Calculated properties

According to r2SCAN, a (001)-oriented surface of melilite-type Ba₂MnGe₂O₇ (on: cation) has an adsorption energy of CO at a cation site of -0.21 eV, an adsorption energy of H₂O at a cation site of -1.09 eV and an E_ads(CO) − E_ads(H₂O) on a metal or metalloid ion of 0.87 eV.